Simulation summary

LAK with a full core hole on r2SCAN geometries predicts that an O atom (neighbours Ga at 1.82 Å (which has 4 O), In at 2.17 Å (5 O), Ga at 2.17 Å (5 O), In at 2.29 Å (6 O)) in amorphous In-Ga oxide (In:Ga = 1:2) (defect-free, quenched sample 6, 1 eV broadening, energy scale calibrated to ZnO's measured peak) (remark: such values missed their lab check; a learned potential made the glass) has a leading-edge position of the O K-edge XAS at σ_abs = 0.25 Mb of 532.12 eV, an O K-edge absorption centroid position in the 528–548 eV window of 538.57 eV, a 1st peak energy in O K-XANES (of 2 peaks) of 533.9 eV and an E_peak (O K-edge XAS, 2nd of 2 peaks) of 537.9 eV.

LAK with a full core hole on r2SCAN geometries gives an O atom (neighbours Ga at 1.85 Å (which has 4 O), Ga at 1.92 Å (4 O), Zn at 1.95 Å (3 O); 1.98 Å from the defect) at an O vacancy (charge +2; the missing O was bonded to 2 Ga and 1 Zn; nearest metals Ga at 2.3 Å, Zn at 2.3 Å, Ga at 2.4 Å, Ga at 3.1 Å and Ga at 3.4 Å) in non-crystalline Ga-Zn oxide of metal composition Ga:Zn = 2:1 (1 eV smearing, energy calibration from the experimental ZnO peak position) (remark: such values missed their lab check; a learned potential made the glass) a leading-edge position of the O K-edge XAS at σ_abs = 0.25 Mb of 532.36 eV, an O K-edge absorption centroid position in the 528–548 eV window of 538.44 eV, a 1st peak energy in O K-XANES (of 4 peaks) of 534.1 eV, an E_peak (O K-edge XAS, 2nd of 4 peaks) of 536.7 eV, an energy of the 3rd of 4 peaks in the O K-edge XAS spectrum of 539.3 eV and an oxygen K-edge absorption peak energy (4th of 4 peaks) of 544.6 eV.

LAK with a full core hole on r2SCAN geometries gives an O atom (neighbours Ga at 1.98 Å (which has 5 O), Ga at 2.03 Å (5 O), In at 2.22 Å (6 O), In at 2.24 Å (6 O)) in amorphous In-Ga oxide (In:Ga = 3:1) (defect-free, quenched sample 7, 1 eV broadening, energy scale calibrated to ZnO's measured peak) (remark: such values missed their lab check; a learned potential made the glass) a leading-edge position of the O K-edge XAS at σ_abs = 0.25 Mb of 532.00 eV, an O K-edge absorption centroid position in the 528–548 eV window of 538.58 eV, a 1st peak energy in O K-XANES (of 3 peaks) of 533.9 eV, an E_peak (O K-edge XAS, 2nd of 3 peaks) of 536.3 eV and an energy of the 3rd of 3 peaks in the O K-edge XAS spectrum of 539.6 eV.

r2SCAN with a full core hole predicts that an O atom (neighbours Ga at 1.81 Å (which has 4 O), Ga at 1.86 Å (5 O), In at 2.38 Å (6 O)) in a-InGaZnO (In:Ga:Zn = 1:4:1) (quenched, defect-free, sample ID 8, 1 eV broadening applied, energy calibrant: measured ZnO peak) (remark: such values missed their lab check; a learned potential made the glass) has a leading-edge position of the O K-edge XAS at σ_abs = 0.25 Mb of 532.29 eV, an O K-edge absorption centroid position in the 528–548 eV window of 538.52 eV and an oxygen K-shell absorption peak energy E_p (only peak) of 533.8 eV.

r2SCAN with half a core hole gives an O atom (neighbours Ga at 1.83 Å (which has 4 O), Zn at 1.91 Å (4 O), Zn at 1.97 Å (4 O); 2.53 Å from the defect) at an O vacancy (charge 0; the missing O was bonded to 2 In and 2 Zn; nearest metals In at 1.6 Å, In at 1.9 Å, Zn at 2.4 Å, Zn at 3.1 Å and Ga at 3.6 Å) in low-density a-InGaZnO4 (ρ = 5.53 g/cm³) (1 eV smearing, energy calibration from the experimental ZnO peak position) (remark: such values missed their lab check; a learned potential made the glass) a leading-edge position of the O K-edge XAS at σ_abs = 0.25 Mb of 532.23 eV, an O K-edge absorption centroid position in the 528–548 eV window of 538.63 eV, a 1st peak energy in O K-XANES (of 3 peaks) of 534.9 eV, an E_peak (O K-edge XAS, 2nd of 3 peaks) of 543.5 eV and an energy of the 3rd of 3 peaks in the O K-edge XAS spectrum of 547.1 eV.

r2SCAN with a full core hole gives an O atom (neighbours Ga at 1.84 Å (which has 4 O), Ga at 1.84 Å (5 O), In at 2.21 Å (6 O)) in a-InGaZnO (In:Ga:Zn = 2:3:1) (quenched, defect-free, sample ID 2, 1 eV broadening applied, energy calibrant: measured ZnO peak) (remark: such values missed their lab check; a learned potential made the glass) a leading-edge position of the O K-edge XAS at σ_abs = 0.25 Mb of 532.11 eV, an O K-edge absorption centroid position in the 528–548 eV window of 538.74 eV, a 1st peak energy in O K-XANES (of 3 peaks) of 533.8 eV, an E_peak (O K-edge XAS, 2nd of 3 peaks) of 538.2 eV and an energy of the 3rd of 3 peaks in the O K-edge XAS spectrum of 541.0 eV.

r2SCAN with a full core hole gives an O atom (neighbours Ga at 1.88 Å (which has 4 O), Zn at 1.94 Å (4 O), Zn at 1.95 Å (4 O), Ga at 2.32 Å (5 O)) in non-crystalline Ga-Zn oxide of metal composition Ga:Zn = 1:1 (quenched, defect-free, sample ID 5, 1 eV broadening applied, energy calibrant: measured ZnO peak) (remark: such values missed their lab check; a learned potential made the glass) a leading-edge position of the O K-edge XAS at σ_abs = 0.25 Mb of 532.50 eV, an O K-edge absorption centroid position in the 528–548 eV window of 538.86 eV, a 1st peak energy in O K-XANES (of 3 peaks) of 534.3 eV, an E_peak (O K-edge XAS, 2nd of 3 peaks) of 540.5 eV and an energy of the 3rd of 3 peaks in the O K-edge XAS spectrum of 543.1 eV.

r2SCAN with a full core hole predicts that an O atom (neighbours In at 2.12 Å (which has 5 O), Zn at 2.15 Å (4 O), In at 2.17 Å (6 O), In at 2.29 Å (6 O)) in amorphous In-Ga-Zn oxide (In:Ga:Zn = 3:1:2) (defect-free, quenched sample 6, 1 eV broadening, energy scale calibrated to ZnO's measured peak) (remark: such values missed their lab check; a learned potential made the glass) has a leading-edge position of the O K-edge XAS at σ_abs = 0.25 Mb of 531.51 eV, an O K-edge absorption centroid position in the 528–548 eV window of 538.15 eV, a 1st peak energy in O K-XANES (of 2 peaks) of 532.9 eV and an E_peak (O K-edge XAS, 2nd of 2 peaks) of 539.3 eV.

r2SCAN with half a core hole gives an O atom (neighbours Ga at 2.04 Å (which has 5 O), In at 2.21 Å (6 O), In at 2.27 Å (6 O), In at 2.29 Å (6 O)) in a-InGaZnO (In:Ga:Zn = 2:1:2) (quenched, defect-free, sample ID 7, 1 eV broadening applied, energy calibrant: measured ZnO peak) (remark: such values missed their lab check; a learned potential made the glass) a leading-edge position of the O K-edge XAS at σ_abs = 0.25 Mb of 531.36 eV, an O K-edge absorption centroid position in the 528–548 eV window of 538.40 eV, a 1st peak energy in O K-XANES (of 2 peaks) of 534.3 eV and an E_peak (O K-edge XAS, 2nd of 2 peaks) of 538.5 eV.

r2SCAN with half a core hole predicts that an O atom (neighbours Zn at 1.91 Å (which has 4 O), In at 2.11 Å (6 O), In at 2.14 Å (6 O)) in a-InGaZnO (In:Ga:Zn = 10:1:1) (quenched, defect-free, sample ID 6, 1 eV broadening applied, energy calibrant: measured ZnO peak) (remark: such values missed their lab check; a learned potential made the glass) has a leading-edge position of the O K-edge XAS at σ_abs = 0.25 Mb of 531.11 eV, an O K-edge absorption centroid position in the 528–548 eV window of 538.33 eV, a 1st peak energy in O K-XANES (of 3 peaks) of 533.4 eV, an E_peak (O K-edge XAS, 2nd of 3 peaks) of 538.3 eV and an energy of the 3rd of 3 peaks in the O K-edge XAS spectrum of 545.6 eV.

r2SCAN with half a core hole predicts that an O atom (neighbours In at 2.05 Å (which has 4 O), In at 2.09 Å (5 O), In at 2.10 Å (6 O); 2.91 Å from the defect) at an O vacancy (charge 0; the missing O was bonded to 4 In; nearest metals In at 1.9 Å, In at 2.1 Å, In at 2.3 Å, In at 2.8 Å and In at 3.9 Å) in In2O3 in the amorphous phase (1 eV smearing, energy calibration from the experimental ZnO peak position) (remark: such values missed their lab check; a learned potential made the glass; the structure isn't a minimum in HSE06; it may ionize in a larger cell) has a leading-edge position of the O K-edge XAS at σ_abs = 0.25 Mb of 530.74 eV, an O K-edge absorption centroid position in the 528–548 eV window of 538.46 eV, a 1st peak energy in O K-XANES (of 2 peaks) of 533.9 eV and an E_peak (O K-edge XAS, 2nd of 2 peaks) of 539.6 eV.